DFT-HSE06 predicts that Ta4W5Sn in R-3m has a calculated VBM–CBM gap of 0.0 eV.

DFT-PBE predicts that NaReSiN₄ in I4̄ has a calculated VBM–CBM gap of 2.3 eV.

DFT-HSE06 predicts that Ca₃Mg₃Sb₄ in P3m1 has a calculated VBM–CBM gap of 1.4 eV.

DFT-HSE06 gives HgTa₂O₆ in P3̄1m a calculated VBM–CBM gap of 3.6 eV.

As measured, SrSe (Fm-3m) has a band gap of 3.81 eV (NaCl type, single crystal, 2 K, indirect, X conduction band to Gamma valence band). DD-RSH-CAM with spin-orbit coupling predicts that B1 strontium selenide has a calculated VBM–CBM gap of 3.6 eV.

DFT-r2SCAN gives Hf₆CoBe₂ in Immm a calculated VBM–CBM gap of 0.0 eV.

Experimentally, CsAgCl2 (Cmcm) has an optical gap of 4.38 eV (powder, indirect, microcrystals grown with NaCl additive (Na/Ag = 0.5), Tauc plot). DFT-HSE06 predicts that CsAgCl₂ in P4/nmm has a calculated VBM–CBM gap of 3.8 eV.

DFT-HSE06 predicts that dicopper tin trisulfide (Cu₂SnS₃) in C222 has a calculated VBM–CBM gap of 0.6 eV.

r2SCAN+rVV10 predicts that LiSrP in Pnma has a calculated VBM–CBM gap of 1.6 eV.

DFT-HSE06 gives KNa2BN2 in I4/mmm a calculated VBM–CBM gap of 3.1 eV.

DFT-HSE06 predicts that Th₂N₂Te in I4/mmm has a calculated VBM–CBM gap of 2.3 eV.

DFT-HSE06 gives BaZnBr₄ in I4₁/a a calculated VBM–CBM gap of 4.9 eV.